r2SCAN+rVV10 predicts that one Xe atom in densified amorphous SiO2 (remark: not checked against measurements; the glass is a bond-switching model) has a median permeation barrier over 5 cells (highest point on the lowest-barrier path through the glass, relative to the free gas) of 4.49 eV, an E_top − E_gas for permeation, ZPE included (highest point of the easiest path through the glass above the free-gas level, 5-cell median) of 4.50 eV, a median diffusion barrier over 5 cells (highest point on the lowest-barrier path through the glass, relative to the lowest-energy site) of 3.88 eV and a diffusion activation barrier ED with zero-point vibrational energy (deepest well to the highest point on the easiest path through the amorphous matrix, median for 5 cells) of 3.88 eV.
r2SCAN+rVV10 predicts that one NH3 molecule in amorphous carbon-doped silicon oxide (SiCOH) with a methyl/Si molar ratio of two thirds (represented by Si27C18O45H54) (diffusion bottleneck in a single cell, its center 1.82 Å from the closest atom of the guest-free glass, closest contact d(H···H) = 2.22 Å) (remark: not checked against measurements; the glass is a bond-switching model) has a gas permeation barrier, taken as the maximum insertion energy along the easiest path through the glass with respect to the free gas of -0.11 eV, an energy barrier for diffusion along the easiest path through the glass (highest point minus lowest-energy site) of 0.34 eV and a zero-point vibrational energy correction to the permeation barrier height of 0.06 eV.
r2SCAN on r2SCAN+rVV10 geometries gives one Ar atom in PSG with a 1:8 P:Si atomic ratio (modeled as Si32P4O74) (bottleneck of one cell, ring = 11 Si + 1 P + 12 O, d(bottleneck center–nearest atom) = 2.11 Å in the unperturbed host, guest–host d_min = 2.59 Å for Ar···O) (remark: not checked against measurements; the glass is a bond-switching model) a gas permeation barrier, taken as the maximum insertion energy along the easiest path through the glass with respect to the free gas of 1.23 eV and an energy barrier for diffusion along the easiest path through the glass (highest point minus lowest-energy site) of 1.32 eV.
r2SCAN on r2SCAN+rVV10 geometries predicts that one H2 molecule in C96H54 model of a-C:H at 36 at% H (remark: the same calculation in r2SCAN+rVV10 missed its lab check on average over such films; the glass is a bond-switching model) has a median permeation barrier over 5 cells (highest point on the lowest-barrier path through the glass, relative to the free gas) of 0.72 eV and a median diffusion barrier over 5 cells (highest point on the lowest-barrier path through the glass, relative to the lowest-energy site) of 0.76 eV.